Task: estimate the HSE06 hybrid DFT result for Mg substituting for In in alpha′-Ag3In in Pm-3m (1 in 8).
Answer: density of states N(E) averaged over approximately E_F ± 0.4 eV 0.258 states/eV per atom

Task: estimate the OFR2 result for Nb4AlC2 in Cmcm.
Answer: density of states N(E) averaged over approximately E_F ± 0.4 eV 0.430 states/eV per atom

Q: What does r2SCAN meta-GGA give for PdAu3Cu2In3 in P-62m?
A: The density of states N(E) averaged over approximately E_F ± 0.4 eV is 0.306 states/eV per atom.

Q: What does r2SCAN meta-GGA give for Al substituting for Co in NpCo2Si2 in I4/mmm (25% Al) (remark: not the ground state)?
A: The density of states N(E) averaged over approximately E_F ± 0.4 eV is 0.745 states/eV per atom, the electron spin polarization in an energy window around E_F is 34.12 %, the total spin magnetic moment of the cell is 8.362 μB and the maximum local spin moment is 3.618 μB.

Task: estimate the r2SCAN meta-GGA result for the point defect Y(Zr) in Zr2Pd9Cu in P4/mmm (1 out of 4).
Answer: density of states N(E) averaged over approximately E_F ± 0.4 eV 0.651 states/eV per atom

Task: estimate the vdW-DF-cx result for La4RuAu3 in Pmm2.
Answer: density of states N(E) averaged over approximately E_F ± 0.4 eV 0.751 states/eV per atom

Task: estimate the HSE06 hybrid DFT result for the point defect Cd(Hg) in RhHg2 in P4/mmm (1 out of 16).
Answer: density of states N(E) averaged over approximately E_F ± 0.4 eV 0.285 states/eV per atom

Q: What does r²SCAN+D3(BJ) give for Zr2TaGe2 in P4/mbm?
A: The density of states N(E) averaged over approximately E_F ± 0.4 eV is 0.437 states/eV per atom.

Q: What does DFT (PBEsol) give for Ta2V3Ni in R-3m?
A: The density of states N(E) averaged over approximately E_F ± 0.4 eV is 1.124 states/eV per atom.

Q: What does DFT (PBEsol) give for a neutral Cu vacancy in ZrCuAl2 in P4/mmm (32-atom cell)?
A: The density of states N(E) averaged over approximately E_F ± 0.4 eV is 0.436 states/eV per atom.

Task: estimate the GAM result for BaFeNiP2 in C2.
Answer: density of states N(E) averaged over approximately E_F ± 0.4 eV 0.599 states/eV per atom and maximum local spin moment 2.269 μB

Q: What does r²SCAN+SOC give for In2Al2N3Sb in Pm?
A: The density of states N(E) averaged over approximately E_F ± 0.4 eV is 0.124 states/eV per atom.

Task: estimate the v2-sregTM result for the point defect Si(Ti) in C15 TiCr2 (1 out of 8).
Answer: density of states N(E) averaged over approximately E_F ± 0.4 eV 0.685 states/eV per atom

Q: What does DFT-LDA give for TaIrNi4 in F-43m?
A: The density of states N(E) averaged over approximately E_F ± 0.4 eV is 1.091 states/eV per atom.

Q: What does optB88-vdW give for the point defect Ag(Pt) (site 2 of 3) in Ca2Pt4ZnSi3 in P-4m2 (1 out of 16)?
A: The density of states N(E) averaged over approximately E_F ± 0.4 eV is 0.488 states/eV per atom.

Task: estimate the r²SCAN+SOC result for Sr2RuGaN in P4/mmm.
Answer: density of states N(E) averaged over approximately E_F ± 0.4 eV 0.468 states/eV per atom

Task: estimate the HSE06 hybrid DFT result for the point defect Sn(Y) in YB6 (yttrium hexaboride) in Pm-3m (1 out of 8).
Answer: density of states N(E) averaged over approximately E_F ± 0.4 eV 0.111 states/eV per atom

Task: estimate the r2SCAN meta-GGA result for the point defect Ga(Al) in Ag2CuAl in P4mm (1 out of 8).
Answer: density of states N(E) averaged over approximately E_F ± 0.4 eV 0.244 states/eV per atom

Q: What does DFT (PBEsol) give for Zr8Bi in I4/mmm?
A: The density of states N(E) averaged over approximately E_F ± 0.4 eV is 1.144 states/eV per atom.

Q: What does HSE12s give for Ta4AgAu in P1?
A: The density of states N(E) averaged over approximately E_F ± 0.4 eV is 0.661 states/eV per atom.

Task: estimate the HSE06 hybrid DFT result for Pt3Cu2In in Cmmm.
Answer: density of states N(E) averaged over approximately E_F ± 0.4 eV 0.267 states/eV per atom

Task: estimate the HSE06 hybrid DFT result for the point defect Sb(Bi) in Sc4ZrNi2Bi in Fmmm (1 out of 4).
Answer: density of states N(E) averaged over approximately E_F ± 0.4 eV 0.610 states/eV per atom

Q: What does r2SCAN meta-GGA give for the neutral point defect V(Ga) (8-fold site) in FeCo4Ga3 in R-3m (32-atom simulation cell)?
A: The density of states N(E) averaged over approximately E_F ± 0.4 eV is 0.708 states/eV per atom, the electron spin polarization in an energy window around E_F is -29.28 %, the total spin magnetic moment of the cell is 25.24 μB and the maximum local spin moment is 3.024 μB.

Task: estimate the rMS-RPBEl result for the point defect Mn(Zr) in ZrTe (zirconium monotelluride) in P-6m2 (1 out of 18).
Answer: density of states N(E) averaged over approximately E_F ± 0.4 eV 0.349 states/eV per atom, electron spin polarization in an energy window around E_F 13.52 %, total spin magnetic moment of the cell 3.895 μB and maximum local spin moment 4.097 μB